[DFT (PBEsol)] trigonal Sc₅Zr₅N₄ (P3̄m1): bulk modulus = 124 GPa
[r2SCAN meta-GGA] (0001)-oriented trigonal Ti₉Au₂C₆Cl₄ surface (P3̄1m): r2SCAN molecular adsorption energy of H₂O = -0.34 eV
[r2SCAN meta-GGA] sulvanite-type Cu3VTe4 (P-43m): ε_∞ (r2SCAN) = 10.61
[HSE06 hybrid DFT] FeTiTe (F-43m): computed bandgap = 2.03 eV
[DD-RSH-CAM with spin-orbit coupling] orthorhombic BiGaO₃ (Cmc2₁): computed excess of the smallest direct bandgap over the fundamental bandgap at the DD-RSH-CAM level = 0.03 eV
[r2SCAN+rVV10] hexagonal Ba₄Pt₂HfTiO₁₂ (P6₃mc): average volume per atom = 13.7 Å³/atom
[a search for hops corrected in HSE06 (with a learned potential, which alone relaxed some or all structures)] anatase (TiO₂), ion: H, by: interstitial, directions: 3: HSE06-calculated migration energy E_m for 3D diffusion of H_i = 1.18 eV
[r2SCAN meta-GGA] monoclinic HgCrO₄ (P2₁/c): rigidity modulus = 15 GPa, Young's modulus E = 38 GPa
[r2SCAN meta-GGA] cubic Ag₃ReO₄Te (P2₁3): formation enthalpy = -0.94 eV/atom
[r2SCAN meta-GGA] tetragonal ZnBeS₂ (I4̄2d): magnetic moment = 0.00 μB per atom
[r2SCAN+rVV10] BaLa3Ga4 (Pmmn): mass density = 5.91 g/cm³, signed distance to the hull of all other phases (positive above) = 36 meV/atom, atomisation energy per atom = 4.00 eV/atom, DOS(E_F) = 0.74 per eV per atom
[r2SCAN+rVV10] Mg4TeSe3 (I-42m): magnetic moment = 0.00 μB per atom
[r2SCAN meta-GGA] (0001)-oriented hexagonal W₄Pt₂C₃ surface (P6₃/mmc): E_surf = 1.54 J m⁻²
[r2SCAN meta-GGA] TcSi (Pm-3m): average volume per atom = 12.8 Å³/atom
[r2SCANh] monoclinic Mg₈Cd₁₆Zn₇PdO₃₂ (C2/m): computed bandgap = 0.89 eV
[r2SCAN+rVV10] monoclinic Sr₅Pt₂CuAgSb₄Cl₂ (P2/m): mass density = 6.38 g/cm³, signed distance to the hull of all other phases (positive above) = 26 meV/atom, atomisation energy per atom = 4.20 eV/atom, DOS(E_F) = 0.35 per eV per atom